DFT (r2SCAN) run on DyAuIn2 intermetallic [Cmcm] finished: shear modulus μ = 33 GPa, Young's modulus (Y) = 88 GPa
DFT (r2SCAN) run on BiCd2O2(AsO4) [Cmc21] finished: crystallographic density Dx = 7.09 g/cm^3, formation energy with respect to competing phases = -25 meV/atom, cohesive energy = 3.81 eV/atom
strained cells' levels (r2SCAN, without spin-orbit coupling) run on Cu2ZnSiSe3S [Cm] finished: electron deformation potential = 6.4 eV
DFT (r2SCAN) run on neodymium chromium boride NdCrB4 [Pbam] (remark: 4f moments left out) finished: largest atomic magnetic moment = 1.84 Bohr magnetons, magnetization = 0.00 T, absolute spin polarisation at the Fermi level = 0.00 %, energy gain of the FM state over the most stable alternative spin configuration = -263 meV per magnetic atom
r2SCAN+U run on stoiberite (Cu5V2O10) finished: compression modulus = 53 GPa
HSE06 with independent particles, at long wavelengths run on barium yttrium oxide BaY2O4 [Pnma] finished: static-limit birefringence Δn(0) at the HSE06 independent-particle level = 0.020, zero-frequency refractive index n(0) from HSE06 bands in the IPA = 1.91
r2SCAN+rVV10 run on rubidium cadmium arsenide Rb2Cd5As4 [Cmcm] finished: crystallographic density Dx = 5.84 g/cm^3, formation energy with respect to competing phases = -13 meV/atom, cohesive energy = 2.27 eV/atom
PBE0 run on Na2AlSn(PO4)3 [Cc] finished: low-frequency dielectric constant = 7.0
hybrid DFT (HSE06) run on barium neodymium zinc sulfide BaNd2ZnS5 [I4/mcm] (remark: 4f levels left out) finished: theoretical energy gap = 2.07 eV
DFT (r2SCAN) run on gadolinium cobalt silicide GdCo3Si2 [Imma] finished: resistivity scaling figure of merit ρ0 × λ = 31.2 10⁻¹⁶ Ω m², resistivity times electron mean free path along the axis where the product is smallest = 18.6 10⁻¹⁶ Ω m², worst-axis ρλ product = 48.5 10⁻¹⁶ Ω m², transport spin polarization (negative if minority spins dominate) = 22 %
DFT (r2SCAN) run on Y2Fe3Al [R-3m], (01-15) surface finished: specific surface energy = 1.47 J/m²
hybrid DFT (HSE06) run on platinum vanadium oxide PtVO4 [Cmmm], temperature: 300 finished: 4ph share of the total scattering rate of heat-carrying phonons at 300 K (HSE06 phonon BTE) = 4.5 %, phonon mean-free-path at a normalised accumulated thermal conductivity of 0.5 at 300 K (Peierls–Boltzmann equation, HSE06) = 86.9 nm